First-principles data

crystal  case  functional  remark  number of back bonds broken in the simulation cell
chlorine-modified NiSi(010) (initially bare, 0.9 adsorbed Cl/nm², Pnma indexing with b as the smallest lattice constant)  surface area of 1.13 nm² per cell  r2SCAN+rVV10  the starting surface has a lower form  0.0
hydroxylated α-Al2O3(0001), with 15.3 bridging OH per nm², after replacing 15.3 OH per nm² by Cl  1.37 nm² cell  r2SCAN+rVV10  a rebuilt layer, which a real surface needn't reach  11
mixed H/Cl-terminated Si(100)-(2×1), made from the one-H-per-dimer-atom surface by replacing 6.8 H per nm² with Cl  surface area of 1.18 nm² per cell  r2SCAN+rVV10  -  0.0
hydroxylated wurtzite ZnO(0001), with 5.6 bridging OH per nm², after adsorbing 0.9 HCl per nm²  1.08 nm² cell  r2SCAN+rVV10  a rebuilt layer, which a real surface needn't reach; the polar slab has an unscreened field  5
initially bare Ir(111), after adsorbing 3.9 S per nm²  0.76 nm² cell  r2SCAN+rVV10  -  0.0
aminated monoclinic HfO2(001), with 3.8 bridging NH2 and 3.8 bridging OH per nm², after adsorbing 7.6 HCl per nm²  1.05 nm² cell  r2SCAN+rVV10  a rebuilt layer, which a real surface needn't reach; the starting surface has a lower form  7
F-substituted hydroxylated β-Ga$_2$O$_3$(010) (5.8 OH/nm² replaced, out of 5.8 terminal and 5.8 bridging OH/nm²)  surface area of 1.37 nm² per cell  r2SCAN+rVV10  -  0.0
2×1-reconstructed Si$_{0.5}$Ge$_{0.5}$(100) surface, one H per dimer atom, after 3.3 H per square nanometre are replaced by I  surface area of 1.23 nm² per cell  r2SCAN+rVV10  one random arrangement of the alloy  0.0
H-adsorbed Al(111) (θ = 3.6 H/nm², initially adsorbate-free surface)  surface area of 0.83 nm² per cell  r2SCAN+rVV10  -  0.0
initially bare cubic TaN(100), after adsorbing 1.3 F per nm²  0.77 nm² cell  r2SCAN+rVV10  the starting surface has a lower form  0.0
initially bare CoSi2(111), ending in a Si-Co-Si trilayer, after adsorbing 16.4 H per nm²  1.10 nm² cell  r2SCAN+rVV10  -  0.0
rutile TiO$_2$ with 7.8 substitutions per nm² (2 F for one O) on its originally clean (110) facet  surface area of 1.15 nm² per cell  r2SCAN+rVV10  a rebuilt layer, which a real surface needn't reach; sensitive to the slab's thickness  4
initially unpassivated NiAl(110) with fluorine adsorbed to an areal density of 8.7 atoms/nm²  surface area of 0.92 nm² per cell  r2SCAN+rVV10  a rebuilt layer, which a real surface needn't reach  33
S-adsorbed Mo(110) (θ = 3.6 S/nm², initially adsorbate-free surface)  surface area of 0.84 nm² per cell  r2SCAN+rVV10  -  0.0
a rearranged form of amorphous Si3N4 with NH2 and NH, after adsorbing 6.9 HCl per nm²  1.16 nm² cell  r2SCAN+rVV10  a rebuilt layer, which a real surface needn't reach; one patch of a glass that a learned potential made  6
hydroxylated monoclinic ZrO2(-111), with 4.5 bridging OH per nm², after replacing 4.5 OH per nm² by Br  1.33 nm² cell  r2SCAN+rVV10  -  0.0
hydroxylated bixbyite In$_2$O$_3$(111) (3.4 bridging OH/nm²) after adsorption of 3.4 HF/nm²  surface area of 1.78 nm² per cell  r2SCAN+rVV10  a rebuilt layer, which a real surface needn't reach  3
fully dehydroxylated, siloxane-bridged α-quartz SiO$_2$(0001) following uptake of 4.9 HF/nm² on the clean surface  surface area of 1.44 nm² per cell  r2SCAN+rVV10  a rebuilt layer, which a real surface needn't reach  22
AlN(10-10), with one NH2 on each top Al and one H on each top N, after adsorbing 4.3 HCl per nm²  surface area of 0.93 nm² per cell  r2SCAN+rVV10  -  0.0
initially bare Ag(100), after adsorbing 18.1 Cl per nm²  1.33 nm² cell  r2SCAN+rVV10  a rebuilt layer, which a real surface needn't reach  80
initially clean MgO(100) with 8.5 adsorbed HBr molecules per nm²  surface area of 1.41 nm² per cell  r2SCAN+rVV10  a rebuilt layer, which a real surface needn't reach  20
F adsorbed on clean Ge(100)-p(2×2) with tilted dimers, 3.1 atoms/nm²  surface area of 1.28 nm² per cell  r2SCAN+rVV10  -  0.0
H-adsorbed Cu(110) (θ = 11.2 H/nm², initially adsorbate-free surface)  surface area of 0.72 nm² per cell  r2SCAN+rVV10  -  0.0
O-doped monolayer MoS$_2$, O substituting for S at 8.6 nm⁻²  surface area of 1.40 nm² per cell  r2SCAN+rVV10  -  0.0
(111)-oriented bixbyite Y$_2$O$_3$ with 4.6 oxygen atoms per nm² of its clean surface exchanged for chlorine at 2 Cl per O  surface area of 1.94 nm² per cell  r2SCAN+rVV10  a rebuilt layer, which a real surface needn't reach  6
Cl-adsorbed Pd(110) (θ = 14.0 Cl/nm², initially adsorbate-free surface)  surface area of 0.86 nm² per cell  r2SCAN+rVV10  a rebuilt layer, which a real surface needn't reach; its electronic state is in doubt; r2SCAN+rVV10's magnetism here may be an artefact  26
initially clean GaN(10-10) with 6.1 adsorbed HCl molecules per nm²  surface area of 0.99 nm² per cell  r2SCAN+rVV10  -  0.0
a rearranged form of hydroxylated hexagonal La2O3(0001), with OH, after replacing 2.5 OH per nm² by Br  1.20 nm² cell  r2SCAN+rVV10  a rebuilt layer, which a real surface needn't reach  1
initially unpassivated TiN(100) with bromine adsorbed to an areal density of 11.2 atoms/nm²  surface area of 0.71 nm² per cell  r2SCAN+rVV10  a rebuilt layer, which a real surface needn't reach  5